DFT results

r2SCAN+rVV10 predicts that a freestanding (101)-oriented Hf0.5Zr0.5O2 thin film 8 cation layers thick, cut from the ferroelectric orthorhombic Pca2_1 phase (P ∥ c, alternating Hf/Zr planes, 1 × (NH2⁻ on the P+ face, H⁺ on the P− face) adsorbed per 37 Å²) (remark: not checked against measurements; sensitive to the arrangement of H; the k-mesh can miss a band edge) has an electron affinity (from the bulk band edge, polarization's positive face) of 2.02 eV and an electron affinity (from the bulk band edge, polarization's negative face) of 1.60 eV.
r2SCAN+rVV10 predicts that a free-standing (111) film of 5 cation layers cut from polar orthorhombic (Pca21) ZrO2 (polar axis c, with 3 NH3 taken up on each face per 46 Å² cell) (remark: not checked against measurements; the lowest empty level may be a vacuum state; sensitive to the arrangement of H; the k-mesh can miss a band edge) has an electron affinity (polarization's positive face) of 0.59 eV, an electron affinity (polarization's negative face) of 1.90 eV and a theoretical band gap (counting any surface states) of 2.54 eV.
r2SCAN+rVV10 predicts that an unsupported 5-cation-layer HfO2 (101) slab cleaved from the tetragonal P42/nmc phase (indexed in a 3.6 × 3.6 × 5.2 Å basis, double-sided HCl adsorption, 1 per side per 45 Å² cell) (remark: not checked against measurements; sensitive to the arrangement of H; the k-mesh can miss a band edge) has an electron affinity (from the bulk band edge, mean of both faces) of 2.96 eV.
one-shot HSE06 on r2SCAN+rVV10 orbitals and geometries gives a free-standing (100) film of 6 cation layers cut from rutile (P42/mnm) TiO2 (2×2 cell, with 2 × (O added as a peroxide) on each face per 54 Å² cell) (remark: not checked against measurements; one-shot gaps come out too wide in this compound; the k-mesh can miss a band edge) an electron affinity (mean of both faces) of 4.46 eV and a theoretical band gap (counting any surface states) of 4.05 eV.